DFT results

With r2SCAN, we obtain for the (1 0 0) HfSi$_4$C$_5$ surface in I-4 (14.1 Å thick film) an average nearest-neighbor distance ⟨d$_{NN}$⟩ of 1.880 Å, a slab thickness between the outermost nuclei of 13.21 Å and a separation of the closest pair of atoms of 1.768 Å.